{"compound": "hydroxylated α-cristobalite SiO2(101) with 4.9 single silanols per nm²", "system": "reaction O-Ru(EtCp)* + O3 → O-Ru(EtCpO3)* (oxidant's insertion; following O-H* + Ru(EtCp)(dmpd) → O-Ru(EtCp)* + Hdmpd; the grafted Ru is bonded to one O and one OH of the surface; dmpd = 2,4-dimethylpentadienyl), surface cell area 1.63 nm²", "method": "HSE06-D3(BJ)//r2SCAN+rVV10", "remark": "not checked against measurements; its electronic state is in doubt; the surface has already gained unpaired spins", "binding energy before reaction (negative if bound) [eV]": -1.03}